Simulation summary

At the PBEsol+DMFT level, cubic Ba$_{2}$ZrCrO$_{6}$ [#225] shows a maximum PM-phase persistent d-shell moment of 1.966 Bohr magnetons and a largest instantaneous d-shell moment m$_{inst}$ of 2.316 Bohr magnetons.
According to DFT-HSE06, the orthorhombic PtPd$_{5}$Cu$_{6}$ (010) surface [#65] (6.3 Å thin film) has a theoretical energy band gap of 0.00 eV.
According to DFT-HSE06, a (111) film of Cu2P (about 12 Å thick, with Au for the outermost Cu) has a theoretical energy band gap of 0.00 eV.
At the DFT-PBEsol level, the (111) surface of Cs2OsCl6 [Fm-3m] (11.7 Å film) shows a theoretical energy band gap of 0.00 eV.
At the DFT-r2SCAN level, Fe replacing Co ($\mathrm{Fe_{Co}}$) in tetragonal RhCo$_{8}$S$_{8}$ [#139] (1-in-16 replacement) shows a substitution energy of 0.44 eV.
At the DFT-r2SCAN level, the trigonal Hf$_{2}$Ni$_{4}$ZnAl (10-10) surface [#164] (7.0 Å thin film) shows a nearest-neighbor distance averaged over all atoms of 2.406 angstrom, a z$_{max}$ − z$_{min}$ of the slab's atomic positions of 5.597 angstrom and a shortest nearest-neighbor distance of 2.346 angstrom.
According to DFT-PBEsol, a neutral Ar interstitial in KLiPdCl6 [P312] (27-atom cell, from the pure elements) has a formation energy E$_{f}$ of 0.40 eV.
At the DFT-r2SCAN level, the hexagonal GdNiAl (10-10) surface [#189] (17.7 Å thin film) shows a net magnetic moment μ of 2.50 μB per atom.